DFT results

1. Ge3Si (R-3m): GGA-PBE lattice constant a 4.016 Å, lattice constant c 39.32 Å, density 4.462 g/cm³, mean distance to the nearest neighbour 2.438 Å, shortest distance from Si to its first shell of neighbours 2.364 Å, longest distance from Si to its first shell of neighbours 2.449 Å
2. ZnCd2S3 (C2), +2% (001) biaxial strain, out-of-plane dimension fixed: GGA-PBEsol hole mass (harmonic mean over directions) 0.295 m_e, mean in-plane stress, positive in tension 2.752 GPa
3. GeSi3 (P-4m2): WC shear modulus (Hill average) 57.72 GPa, Young's modulus (Hill average) 141.1 GPa, elastic constant C11 169.7 GPa, elastic constant C12 29.31 GPa, elastic constant C13 55.82 GPa
4. HfNbSi4 (F222): PET-OMAD-S (machine-learned potential) (remark: without LO-TO splitting) highest zone-center phonon 385 cm-1